Calculated properties

tetragonal CaMg4Pd2 (P42/mnm, no. 136); DFT-PBEsol; atomic volume: 21 Å^3/atom
monoclinic WSnS4 (Cm, no. 8), substitutional tantalum impurity at the tungsten site, 1-in-6 replacement; DFT (r2SCAN); electronic density of states near the Fermi level (within about 0.4 eV): 0.302 states/eV per atom